Calculated properties

HSE03 run on Mg5Zn (space group R32) (remark: doubtful) finished: density of states within about 0.4 eV of the Fermi energy = 0.294 states/eV per atom
mBEEF run on TaPd5Al (space group P4/mmm), Nb dopant on a Ta site, 1 in 4 finished: density of states within about 0.4 eV of the Fermi energy = 0.435 states/eV per atom
GGA-PBEsol run on Sc6P2As3Sb (space group P-1), Ge dopant on an As site (site 1 of 2), 1 in 9 finished: density of states within about 0.4 eV of the Fermi energy = 0.208 states/eV per atom
TM run on CoCuAl6 (space group Pmmm) finished: density of states within about 0.4 eV of the Fermi energy = 0.451 states/eV per atom
HISS run on Y2Ni4ZnAs3 (space group P-4m2), neutral Ni vacancy defect (site 3 of 3), 30-atom cell finished: density of states within about 0.4 eV of the Fermi energy = 0.349 states/eV per atom
r²SCAN run on Ti3GaO (space group Cmcm) finished: density of states within about 0.4 eV of the Fermi energy = 0.624 states/eV per atom
optB88-vdW run on Nb3Hg2 (space group I4/mmm) finished: density of states within about 0.4 eV of the Fermi energy = 0.679 states/eV per atom
r2SCAN+SOC run on Sr2Zn4AlSn3 (space group P-4m2) (remark: doubtful) finished: density of states within about 0.4 eV of the Fermi energy = 0.196 states/eV per atom
GAM run on Sc3SiC (space group Pm-3m), Al substituting for Si, 1 in 7 finished: density of states within about 0.4 eV of the Fermi energy = 0.399 states/eV per atom
HSE12s run on Y2RuNi (space group P4/mmm) finished: density of states within about 0.4 eV of the Fermi energy = 0.337 states/eV per atom
r²SCAN run on V4Pd3 (space group P6/mmm) finished: density of states within about 0.4 eV of the Fermi energy = 1.098 states/eV per atom
BEEF-vdW run on ScRh2CoB (space group P4/mmm), Mn dopant on a Rh site, 1 in 12 finished: density of states within about 0.4 eV of the Fermi energy = 0.486 states/eV per atom, spin polarization near E_F = -52.39 %, total magnetization of the cell = 7.762 μB, max. atomic spin moment m_s = 2.487 μB
TM run on Fe2Ru4InGa (space group P4/mmm) finished: density of states within about 0.4 eV of the Fermi energy = 0.812 states/eV per atom, spin polarization near E_F = 46.27 %, max. atomic spin moment m_s = 2.946 μB
r2SCAN-L run on CoPdGe4 (space group R-3m), Ir dopant on a Co site, 1 in 4 finished: density of states within about 0.4 eV of the Fermi energy = 0.372 states/eV per atom
HISS run on Sr5Pd2Ag (space group Fmmm), neutral Ag vacancy defect, 32-atom cell finished: density of states within about 0.4 eV of the Fermi energy = 0.510 states/eV per atom
LDA run on Zn7Al (space group P-6m2), In dopant on a Zn site (site 3 of 3), 1 in 21 finished: density of states within about 0.4 eV of the Fermi energy = 0.263 states/eV per atom